- CuAu-ordered GaAlAs2 (P-4m2), neutral As vacancy, As-rich: r2SCAN defect formation enthalpy ΔHf 4.2 eV
- chalcopyrite ZnSnP2 (I-42d, #122), neutral vacancy on the zinc sublattice (VZn), Zn-rich growth conditions: r2SCAN defect formation enthalpy ΔHf 3.3 eV
- Y5Ru2 (C2/c, #15), neutral vacancy on the yttrium sublattice (VY), Wyckoff position 8f (0.22, 0.08, 0.32), in the Y-rich limit: r2SCAN defect formation enthalpy ΔHf 2.5 eV
- Ti3GeC2 (P6_3/mmc, #194), neutral vacancy on the titanium sublattice (VTi), Wyckoff position 4f (1/3, 2/3, 0.13), Ti-rich conditions: r2SCAN defect formation enthalpy ΔHf 4.8 eV